Computed values

DFT (r2SCAN) gives CuYSrS3 (Pnma) (evaluated at temperature T = 600 K) a frequency ω at which the normalized cumulative κL of 100 nm grains reaches 50% of 61 1/cm and a frequency ω at which the normalized cumulative κL of 100 nm grains reaches 90% of 150 1/cm.
DFT (r2SCAN) predicts that YPS4 (I4_1/acd) (evaluated at temperature T = 600 K) has a frequency ω at which the normalized cumulative κL of 100 nm grains reaches 50% of 38 1/cm and a frequency ω at which the normalized cumulative κL of 100 nm grains reaches 90% of 91 1/cm.
r²SCAN+rVV10 gives InSiTe (R-3m) (evaluated at temperature T = 600 K) a frequency ω at which the normalized cumulative κL of 100 nm grains reaches 50% of 57 1/cm and a frequency ω at which the normalized cumulative κL of 100 nm grains reaches 90% of 209 1/cm.
DFT (r2SCAN) predicts that InAl2P3 (Cc) (at 300 K) has a frequency ω at which the normalized cumulative κL of 100 nm grains reaches 50% of 83 1/cm and a frequency ω at which the normalized cumulative κL of 100 nm grains reaches 90% of 214 1/cm.
r²SCAN+rVV10 predicts that GaInZnSe3S (P1) (evaluated at temperature T = 600 K) has a frequency ω at which the normalized cumulative κL of 100 nm grains reaches 50% of 43 1/cm and a frequency ω at which the normalized cumulative κL of 100 nm grains reaches 90% of 75 1/cm.
r²SCAN+U predicts that LiVP2O7 (P21) (at 300 K) has a frequency ω at which the normalized cumulative κL of 100 nm grains reaches 50% of 75 1/cm and a frequency ω at which the normalized cumulative κL of 100 nm grains reaches 90% of 216 1/cm.
DFT (r2SCAN) gives SrGeB2O6 (R-3) (evaluated at temperature T = 600 K) a frequency ω at which the normalized cumulative κL of 100 nm grains reaches 50% of 92 1/cm and a frequency ω at which the normalized cumulative κL of 100 nm grains reaches 90% of 289 1/cm.
r²SCAN+U+rVV10 predicts that NiBr2 (R-3m) (at 300 K) has a frequency ω at which the normalized cumulative κL of 100 nm grains reaches 50% of 75 1/cm and a frequency ω at which the normalized cumulative κL of 100 nm grains reaches 90% of 121 1/cm.
DFT (r2SCAN) predicts that antiperovskite Ca3BiN (Pm-3m) (at 300 K) has a frequency ω at which the normalized cumulative κL of 100 nm grains reaches 50% of 118 1/cm and a frequency ω at which the normalized cumulative κL of 100 nm grains reaches 90% of 306 1/cm.
DFT (r2SCAN) predicts that Al3GaN4 (P-43m) (evaluated at temperature T = 600 K) has a frequency ω at which the normalized cumulative κL of 100 nm grains reaches 50% of 195 1/cm and a frequency ω at which the normalized cumulative κL of 100 nm grains reaches 90% of 407 1/cm.
r²SCAN+U+rVV10 predicts that FeBr3 (R-3) (evaluated at temperature T = 300 K) has a frequency ω at which the normalized cumulative κL of 100 nm grains reaches 50% of 43 1/cm and a frequency ω at which the normalized cumulative κL of 100 nm grains reaches 90% of 93 1/cm.
DFT (r2SCAN) gives wadeite-type TiRb2Si3O9 (evaluated at temperature T = 600 K) a frequency ω at which the normalized cumulative κL of 100 nm grains reaches 50% of 107 1/cm and a frequency ω at which the normalized cumulative κL of 100 nm grains reaches 90% of 475 1/cm.
r²SCAN+U gives crednerite (MnCuO2) (evaluated at temperature T = 300 K) a frequency ω at which the normalized cumulative κL of 100 nm grains reaches 50% of 130 1/cm and a frequency ω at which the normalized cumulative κL of 100 nm grains reaches 90% of 294 1/cm.
r²SCAN+rVV10 predicts that Al3AsSe3 (Cm) (evaluated at temperature T = 300 K) has a frequency ω at which the normalized cumulative κL of 100 nm grains reaches 50% of 73 1/cm and a frequency ω at which the normalized cumulative κL of 100 nm grains reaches 90% of 128 1/cm.
DFT (r2SCAN) predicts that Sr2NF (Fd-3m) (evaluated at temperature T = 300 K) has a frequency ω at which the normalized cumulative κL of 100 nm grains reaches 50% of 63 1/cm and a frequency ω at which the normalized cumulative κL of 100 nm grains reaches 90% of 204 1/cm.
DFT (r2SCAN) predicts that SrMg(SO4)2 (R-3) (at 600 K) has a frequency ω at which the normalized cumulative κL of 100 nm grains reaches 50% of 78 1/cm and a frequency ω at which the normalized cumulative κL of 100 nm grains reaches 90% of 324 1/cm.